| Formula | Space group | System | measured | Method | Result |
|---|---|---|---|---|---|
| MoTe2 | P-6m2, no. 187 | - | MoTe2 (P63/mmc): band gap = 1.0 eV (indirect, bulk) | HSE06 hybrid DFT | calculated bandgap energy 1.42 eV |
| rocksalt TaC | Fm-3m, no. 225 | +1.5% shear, axes [001] and [110] | - | HSE06 hybrid DFT | calculated bandgap energy 0.00 eV |
| ScInZnSe3 | Cmcm, no. 63 | +1% biaxial strain parallel to (010) | - | r²SCANh | volume per atom 25.2 Å^3/atom |
| Bi2O2S | Pnnm, no. 58 | at 8 gigapascals | - | r2SCAN meta-GGA | longest S bond length in the first coordination shell 3.761 Å; dilatation ΔV/V -8.817 % |